First-principles data

La2Pd5Pt3Al6 in #6 / WC (remark: doubtful: it includes the strain energy of another functional's geometry) / mixing enthalpy with respect to R-3m LaPt4Al3 and R-3m LaPd4Al3: 31.25 meV/atom